{"compound": "fluorinated alpha-Al2O3(0001) with 15.3 × 10¹⁴ bridging F atoms/cm²", "system": "surface Al atom (bonded to 2 F and 3 O, and to C of the adsorbate; 0.8 Å below the adsorbate-free surface's top heavy atom) beside reacted CH2 (turned into CH2F (with F from the slab, on Al)), θ = 0.73 nm⁻²", "method": "HSE06 ΔSCF on r2SCAN+rVV10 geometries", "remark": "its lab check passed, but had no case like this; other products may be lower", "ΔBE(Al 2p3/2) vs. the substrate peak [eV]": -0.13}
{"compound": "bare AlN(10-10)", "system": "Al atom (in C4H10Al; bonded to 2 C, and to 2 N of the surface) of reacted AlEt3 (split into C4H10Al (on Al and N) and C2H5 (on Al)), coverage 1.08 per nm²", "method": "r2SCAN ΔSCF on r2SCAN+rVV10 geometries", "remark": "not checked against measurements; other products may be lower", "binding-energy shift of the Al 2p3/2 photoelectron peak relative to the Al site with 3 Al–C bonds in the gas-phase AlEt3 precursor [eV]": -0.44, "initial-state part of the Al 2p3/2 shift (relative to Al bonded to 3 C in gaseous AlEt3) [eV]": 1.10, "final-state (screening) part of the Al 2p3/2 shift (relative to Al bonded to 3 C in gaseous AlEt3) [eV]": -1.54}
{"compound": "α-cristobalite SiO2(101) surface with 4.9 single silanol groups per nm²", "system": "Al atom (in CH6AlN2; bonded to N and C, and to 2 O of the surface) of the adsorbed product of the step O-AlMe2* + N2H4 → O-AlMe(NHNH2)* + CH4 (earlier: AlMe3 monomer binds at O-H and loses Me as CH4), θ = 0.61 nm⁻²", "method": "HSE06 ΔSCF on r2SCAN+rVV10 geometries", "remark": "not checked against measurements; the product may have lower forms", "Al 2p3/2 BE shift from Al bound to 3 C in gas-phase TMA [eV]": 0.27}